Calculated properties

formula  space group  functional  remark  result
HfZr3(20-21) surface  P63/mmc  learned potential, on a structure that it relaxed and DFT didn't  -  E_ads of CO (MLIP energy and geometry, no DFT relaxation) -3.72 eV
Ni4Cu3  I4/mmm  r²SCAN  the magnetic order is undecided  magnetization M 0.00 μ_B/atom